Calculated properties

crystal, symmetry, case, functional, ⟨dNN⟩ [Å], z_max − z_min of the slab's atomic positions [Å], minimum distance between any two atoms [Å]
TiSnS₄ (titanium tin sulfide), #74, "(110) face, 10.2 Å film", DFT-PBE, 2.396, 8.438, 2.290